Computed values

We ran PET-OMat-S (machine-learned potential) on La3FeInS7 (P63) (remark: not the ground state) and found that its formation energy is -1.53 eV/atom.

We ran DFT-PBEsol on Mn₂HgS₂Te (Imm2) (remark: not the ground state) and found that its formation energy is -0.20 eV/atom.

We ran PBEsol+DMFT on Na₂PbMnP₂O₈ (P-3m1) and found that its calculated band gap is 4.55 eV.

When PdPt₅ (C2/m) (5 GPa) is calculated with DFT-r2SCAN, the lattice constant a is 12.05 Å, the lattice constant b is 2.763 Å, the lattice constant c is 5.539 Å, the density is 20.00 g/cm³, the mean distance to the nearest neighbour is 2.754 Å and the shortest distance from Pt to its first shell of neighbours is 2.749 Å.

We ran DFT-PBEsol on NiAs-type titanium(II) telluride (P6₃/mmc) and found that its density of states within about 0.2 eV of the Fermi level is 0.640 states/eV per atom and its mean Fermi velocity is 2.130 10⁵ m/s.

When VMo2Si3C6 (P3m1) (+1% uniaxial strain along [1-100]) is calculated with DFT-PBEsol, the density of states within about 0.4 eV of the Fermi level is 0.318 states/eV per atom, the energy relative to the unstrained cell is 0.957 meV/atom and the uniaxial stress, positive in tension is 2.692 GPa.

We ran PET-OMat-S (machine-learned potential) on Co₆InSb (P4/mmm) and found that its formation energy is 0.18 eV/atom.

When Ni₂AgSn (Ama2) is calculated with DFT-PBEsol (remark: without LO-TO splitting), the highest zone-center phonon is 230 cm-1.

We ran PET-OMAD-S (machine-learned potential) on NaLi2LaP2 (P-3m1) (remark: without LO-TO splitting) and found that its highest zone-center phonon is 382 cm-1.

We ran rSCAN on Al₃NiPt (P3m1) and found that its volume is 14.7 Å³/atom.

We ran MACE-MPA-0 (machine-learned potential) on In2Ga2P3Sb (Cm) (-1.5% biaxial strain in the (010) plane) and found that its energy relative to the unstrained cell is 3.889 meV/atom and its mean in-plane stress, positive in tension is -1.610 GPa.

When CsIBr (C2/m) (C2/m order with 50% unlike pairs) is calculated with MACE-MPA-0 (machine-learned potential), the energy relative to the Cm order with 100% unlike pairs is -35.94 meV/atom.

When ZnBi₂ (P-3m1) (under +3.6% shear between [1-100] and [0001]) is calculated with DFT-PBEsol (remark: doubtful: the cells may differ in a second way, such as a distortion that only some of them made, so their differences needn't come from the stated change), the density of states within about 0.2 eV of the Fermi level is 0.466 states/eV per atom.

When Sc3Ni2Cu (P-3m1) (-0.8% biaxial strain in the (0001) plane) is calculated with DFT-HSE06, the volume is 16.1 Å³/atom.

When ordered Sn₀.₇₅Si₀.₇₅Ge₀.₅C (Cm) is calculated with DFT-PBEsol, the density of states within about 0.4 eV of the Fermi level is 0.185 states/eV per atom.

When Hf₂ZrSe₃Te₃ (P3m1) is calculated with r²SCAN+rVV10, the volume is 28.0 Å³/atom.